First-principles data

Task: estimate the HSE06 at r2SCAN's lattice result for a substitutional C dopant paired with Co in an interstitial position in Si (charge 0, C2v symmetry, local vibrational mode: the highest of 3 found about its light atoms) (remark: further local modes may be missing).
Answer: vibrational wavenumber in the harmonic approximation using a cell with 64 sites and a single k point 651 cm⁻¹